DFT results

HSE06 predicts that a Hg substitutional on Al in alpha-Al<sub>2</sub>O<sub>3</sub> (R-3c) (charge +1, spin 1, about C3 symmetry, nucleus: Al with 6 O at 1.83 to 2.03 Å, 2.82 Å from the atom with the most spin) has an e²qQ/h of ²⁷Al of 5.54 MHz, an electric field gradient asymmetry parameter of 0.00, a spin density integrated over the atom's Voronoi cell of -0.006 electrons, an atomic s spin population ρ<sub>s</sub> (PAW sphere) of -0.001 electrons, a l = 1 component of the spin population in the atom's PAW sphere of -0.003 electrons and an atomic d spin population ρ<sub>d</sub> (PAW sphere) of -0.001 electrons.
r²SCAN on HSE06 geometries predicts that a Mo substitutional on Al in wurtzite AlN (P6<sub>3</sub>mc) (charge 0, spin 1/2, about Cs symmetry, nucleus: Al with 4 N at 1.86 to 1.90 Å, 3.23 Å from the atom with the most spin, mean of 2 alike) (remark: the ground state is unsure) has an e²qQ/h of ²⁷Al of -1.71 MHz and a spin density integrated over the atom's Voronoi cell of 0.000 electrons.